Calculated properties

1. bixbyite Al2O3 (Ia-3): OFR2 E<sub>f</sub> -3.06 eV per atom [experiment: Al2O3 (α, R-3c): formation enthalpy = -1669.8 kJ/mol (298 K)]
2. PbZnAg<sub>2</sub>S<sub>4</sub> (I-4): PET-OMat-S (machine-learned potential) V/N 24.3 Å³ per atom